According to WC, TaW2Mo [C2/c] (remark: doubtful) has a density of states within about 0.2 eV of the Fermi level of 0.400 states/eV per atom. According to PBEsol, the (010) Cd3In surface [#71] (8.3 Å film) has a density of states within about 0.2 eV of the Fermi level of 0.349 states/eV per atom. According to LDA, the point defect O_i^{×} in spinel zinc thioaluminate (28-atom cell, from the pure elements) has a formation energy of -0.88 eV. According to MACE-MPA-0+D3(BJ) (machine-learned potential), Mg4ZrGeO8 [#82] has a shear modulus (Hill average) of 29.11 GPa, a Young's modulus (Hill average) of 78.72 GPa, a highest zone-centre vibration of the computed cell of 736.6 cm⁻¹ and a Poisson's ratio (Hill average) of 0.352. At the RPBE level, the point defect P_S in LiScS2 [#166] (1 in 26) (remark: doubtful: the moment doesn't fit the electron count, so bands are partly filled on this k-mesh) shows a net spin moment of the cell of 0.819 μB and a largest spin moment on one atom of 0.155 μB. At the SevenNet-0 (machine-learned potential) level, the point defect B_Si in Zr3Si3N8 [#146] (1 in 6) shows a substitution energy of 0.64 eV. According to PBEsol, a neutral Hg vacancy in CsCl-type LiHg [Pm-3m] (32-atom cell, Hg-rich) has a formation energy of 1.04 eV. According to HSE06@PBE, a 2D form of BiSbSeTe2 [#160] (1 layer) has a calculated band gap of 1.12 eV. At the r2SCAN level, a (001)-oriented surface of low cristobalite (silica) (7.0 Å film) shows an ionization potential of 8.44 eV. As measured, SiO2 (amorphous) has an ionisation energy of 9.4 eV. According to SevenNet-0 (machine-learned potential), Ta substituting for Sn (site 2 of 2) in Sn3GeO8 [Immm] (1 in 6) has a substitution energy of -3.37 eV. According to r²SCAN+rVV10, a sheet of Ge2SbBiS5 [P3m1] (1 layer) has a calculated band gap of 0.86 eV. According to PBEsol, the (110) CoCuAl surface [#216] (7.9 Å film) (remark: doubtful: the cells may differ in a second way, such as a distortion that only some of them made, so their differences needn't come from the stated change) has a magnetic moment of 0.17 μB/atom. At the MS2 level, the (11-20) Li2TaNbO6 surface [#148] (10.4 Å film) (remark: doubtful: it includes the strain energy of another functional's geometry) shows a surface energy of 1.04 J/m2. According to PBE, the (100) LaIrGe3 surface [#107] (8.9 Å film) has a work function of 4.10 eV. According to r2SCAN, the (11-20) surface of TaMoC2 [P-6m2] (5.9 Å film) has a mean distance to the nearest neighbour of 2.081 Å, a distance between the film's outermost nuclei of 4.351 Å and a shortest distance between two atoms of 1.996 Å. According to PBEsol, the (110) rock-salt lead selenide surface [#225] (8.6 Å film) has a surface energy of 0.36 J/m2. According to r2SCAN, a neutral N vacancy (site 3 of 4) in WMoN2 [P3m1] (32-atom cell, from the pure elements) (remark: doubtful: it includes the strain energy of another functional's geometry) has a formation energy of 1.49 eV. According to PET-OMat-S+D3(BJ) (machine-learned potential), Sn3S5Se [#8] has a bulk modulus of 35 GPa. At the HSE06 level, a 2D form of ordered SnS0.5Se1.5 [#6] (3 layers) shows a calculated band gap of 1.30 eV. According to LDA, AlIn3As2Sb2 [Fmm2] has an energy of mixing from In2AsSb and Al2AsSb in the P-4m2 structure of 1.715 meV/atom. At the PBE0@PBE level, the (110) ZB indium phosphide surface (12.6 Å film) shows an electron affinity of 3.71 eV. Experiment gives the (110) surface of InP (F-43m) an electron affinity of 4.38 eV (single crystal, (110) face, photoelectric threshold minus gap). At the r2SCAN level, a neutral N vacancy (next to 2 Nb and 4 W) in Nb2WCN2 [Amm2] (30-atom cell, from the pure elements) (remark: doubtful: it includes the strain energy of another functional's geometry) shows a formation energy of 3.90 eV. At the PBE+D3(BJ) level, the (100) surface of ZnSnN2 [Pca21] (8.9 Å film) (remark: doubtful: it includes the strain energy of another functional's geometry) shows a surface energy of 1.41 J/m2. According to PET-MAD-S 1.6 (machine-learned potential), the (001) surface of rutile MgF2 [P42/mnm] (7.7 Å film) has a surface energy of 1.21 J/m2.